harmonic phonons in HSE06 (as a correction to r2SCAN's) run on corundum-type Nb2Mg4O9 finished: average phonon frequency (HSE06) = 392.4 cm^-1, HSE06 zero-point energy = 73.0 meV/atom, wavenumber of the softest cell-doubling phonon with the HSE06 hybrid functional (negative when imaginary) = 47 cm^-1, phonon ω_max (HSE06) = 825 cm^-1
r2SCAN run on Hf3SiC in Cmcm finished: total magnetic moment per atom = 0.00 Bohr magnetons per atom
r2SCAN run on ZrNb3C4 in R-3m finished: modulus of rigidity (G) = 205 GPa, Young's modulus of elasticity = 498 GPa
perturbation theory (r2SCAN) run on Ga2GeSe in I-42d finished: electronic dielectric constant supplied to AMSET = 12.1
r2SCAN's bands fitted to HSE06's (with spin-orbit coupling) run on BaTe3 in P-421m finished: HSE06+SOC band gap of the bands used = 1.38 eV
r2SCAN+rVV10, harmonic run on SnHgS3 in Cmc21 finished: lowest zone-centre optical mode frequency calculated with r2SCAN (negative if imaginary) = 22 cm^-1, highest optical phonon frequency at the Gamma point calculated with r2SCAN without LO/TO splitting = 356 cm^-1, r2SCAN minimum phonon frequency ω_min over cell-doubling modes (< 0 if imaginary) = 6 cm^-1, frequency of the leading phonon instability in r²SCAN (negative, 0 if no mode is unstable) = 0 cm^-1, highest frequency in the r²SCAN phonon dispersion = 359 cm^-1, average phonon frequency ⟨ω⟩ calculated with r2SCAN = 181 cm^-1
strained cells' stresses (r2SCAN+rVV10) run on CuAlTeS in Cc finished: AMSET input longitudinal modulus = 115 GPa
r2SCAN+U run on CaMn2SnO6 in P21 (remark: the magnetic order is undecided) finished: largest atomic magnetic moment = 4.22 μ_B, μ_0M = 0.85 T, energy of the lowest non-ferromagnetic order relative to the ferromagnetic state = 0.0 meV per magnetic atom
r2SCAN+U run on CaLaFeMoO6 in Pc (remark: without LO-TO splitting) finished: top zone-centre optical mode = 710 cm^-1
HSE06, on the structure from r2SCAN+U run on V2Ni2PbO8 in I41cd finished: electronic dielectric constant = 4.74
r2SCAN+rVV10 run on Sn3TlTe4 (1 1 0) in Cmmm finished: work function Φ = 4.22 eV
HSE06 run on CdGa4Sb4S in R3m finished: enthalpy of formation = -0.35 eV per atom
r2SCAN run on cubic antiperovskite CuMn3N finished: incompressibility = 132 GPa
r2SCAN+rVV10 run on Cr3MoHf2 in R-3m finished: mass density = 10.82 g/cm³, energy above the convex hull of competing phases = 75 meV/atom, cohesive energy of the solid = 5.07 eV per atom, density of states at the Fermi level = 0.55 per eV per atom
r2SCAN run on Ti2ScN2 (1 0 5) in Immm finished: work function Φ = 2.95 eV
PBEsol run on TlHgAc in P63mc finished: enthalpy of formation = -0.51 eV per atom